[HSE06+SOC] Ca4 Fe3 H22 Mg4 (P-43m), CB electrons: highest power factor over relaxation time (with a coefficient of at least 100 microvolt per K, 300 K) = 12 ×10¹⁰ W/(m K² s)